{"compound": "AlRu₆Zr₅", "space_group": "#71", "system": "neutral Ru antisite on the Zr site (site 3 of 3), supercell size: 24 atoms", "method": "rev-vdW-DF2", "DOS within ~0.4 eV of E_F [states/eV per atom]": 0.535}
{"compound": "CrNa₂O₄(100)", "space_group": "#121", "system": "11.0 Å thick film", "method": "HSE12s", "CBM depth below vacuum [eV]": 3.40}
{"compound": "AlTa₂HfC₂", "space_group": "#194", "method": "hybrid DFT (HSE06)", "elastic tensor component C33 [GPa]": 379.1, "elastic tensor component C44 [GPa]": 170.3, "polycrystalline Poisson's ratio ν (Hill average)": 0.205}
{"compound": "Sn₂PtLa", "space_group": "#11", "method": "DFT (r2SCAN)", "DOS within ~0.4 eV of E_F [states/eV per atom]": 0.355}
{"compound": "NbIr3", "space_group": "P63/mmc", "method": "r2SCAN+SOC", "calculated energy band gap [eV]": 0.00}
{"compound": "ordered Ta₅Ge₂.₅Si₀.₅", "space_group": "#97", "system": "Ga-on-Ge substitution (9-fold site), 20% Ga doping", "method": "BEEF-vdW", "DOS within ~0.4 eV of E_F [states/eV per atom]": 0.318}
{"compound": "Al₂GaP₂Sb(100)", "space_group": "#119", "system": "10.0 Å thick film", "method": "DFT (PBEsol)", "surface energy [J/m²]": 0.74}
{"compound": "Ga₂CdSe₂Te₂", "space_group": "#1", "system": "neutral interstitial F, vs. pure elements, 35 atoms/cell", "method": "DFT (r2SCAN)", "formation enthalpy [eV]": -1.66}
{"compound": "Cu₄Pb₃BaTe₈", "space_group": "#107", "method": "hybrid DFT (HSE06)", "remark": "doubtful: it includes the strain energy of another functional's geometry", "alloy formation enthalpy from the P4/nmm parent compounds BaCuTe₂ and PbCuTe₂ [meV atom⁻¹]": -7.034}
{"compound": "AlAu₃Pd₄", "space_group": "#139", "method": "HSE12s", "DOS within ~0.4 eV of E_F [states/eV per atom]": 0.185}
{"compound": "chalcopyrite AlCuSe₂", "system": "Pd-on-Cu substitution, 1 in every 16 substituted", "method": "vdW-DF-C09", "M_tot per cell [μ_B]": 0.998, "largest local spin magnetic moment μ_spin [μ_B]": 0.433}
{"compound": "RhCaGeSi₂", "space_group": "#107", "method": "hybrid DFT (HSE06)", "calculated energy band gap [eV]": 0.00}
{"compound": "Ga₂Sc₂La", "space_group": "#139", "system": "neutral Sc vacancy, vs. pure elements, 25 atoms/cell", "method": "MACE-MPA-0 (machine-learned potential)", "formation enthalpy [eV]": 1.53}
{"compound": "Pd₂ScMg₂(112̄0)", "space_group": "#164", "system": "9.0 Å thick film", "method": "DFT (r2SCAN)", "surface energy [J/m²]": 1.13}
{"compound": "VZr₆Sb₂", "space_group": "#157", "system": "Si-on-Sb substitution, 1 in every 6 substituted", "method": "PBEsol+DMFT", "maximum long-time d-shell magnetic moment in the paramagnetic phase [μ_B]": 0.260, "maximum short-time (τ = 0) d-shell moment [μ_B]": 1.925}
{"compound": "MoZnO₄(001)", "space_group": "#13", "system": "7.3 Å thick film", "method": "r2SCAN+rVV10", "calculated energy band gap [eV]": 2.64, "lab value": "bulk MoZnO4 (wolframite, P2/c): band gap 3.22 eV"}
{"compound": "Al₆CoSi₂", "space_group": "#157", "system": "neutral Al antisite on the Si site, supercell size: 27 atoms", "method": "DFT (r2SCAN)", "avg. 1NN radial relaxation around the defect (+ outward, − inward) [Å]": 0.019, "maximum change in position of a host atom [Å]": 0.049}
{"compound": "ordered In₀.₂Ga₀.₂Al₀.₆P(112̄0)", "space_group": "#160", "system": "5.9 Å thick film", "method": "PET-OMat-S (machine-learned potential)", "surface energy [J/m²]": 0.80}
{"compound": "GaAuMg₂Se₄(100)", "space_group": "#121", "system": "11.9 Å thick film", "method": "DFT (PBEsol)", "E_vac − E_VBM [eV]": 6.03}
{"compound": "TiMn₂S₄(010)", "space_group": "#12", "system": "6.6 Å thick film", "method": "DFT (r2SCAN)", "remark": "doubtful", "surface energy [J/m²]": 0.38}
{"compound": "GaIn₂PSb₂(112̄0)", "space_group": "#156", "system": "4.4 Å thick film", "method": "DFT (r2SCAN)", "CBM depth below vacuum [eV]": 3.65}
{"compound": "Sn₂Ga₃CoLa₃", "space_group": "#189", "method": "DFT (PBEsol)", "enthalpy of formation [eV atom⁻¹]": -0.61}
{"compound": "Ni₂Co₃Fe₂", "space_group": "#12", "method": "DFT (r2SCAN)", "closest atom–atom distance [Å]": 2.387}
{"compound": "Cu₃Ni₃Co", "space_group": "#160", "method": "SevenNet-0 (machine-learned potential)", "remark": "without LO-TO splitting", "highest phonon wavenumber at q = 0 (without LO–TO splitting) [cm^-1]": 270}